- silver orthophosphate [P-43n], +0.8% uniaxial strain along [001]: r²SCAN median photon energy of the optical transitions 8.277 eV, E(ε) − E(0) 0.136 meV/atom, tension-positive uniaxial stress 0.470 GPa
- SrGe3Te4 [Pm], on the lattice of BaGe3Te4: revTPSS median photon energy of the optical transitions 2.464 eV
- Tl2ZnF4 [I4/mmm]: HSE06+BSE median photon energy of the optical transitions 6.575 eV
- KCN [Cc], at 0.5 GPa: HSE06+BSE median photon energy of the optical transitions 9.559 eV
- 2H-tungsten ditelluride, at 3 GPa: LAK median photon energy of the optical transitions 3.775 eV
- BeMg2SeTe2 [Imm2]: r²SCAN median photon energy of the optical transitions 5.807 eV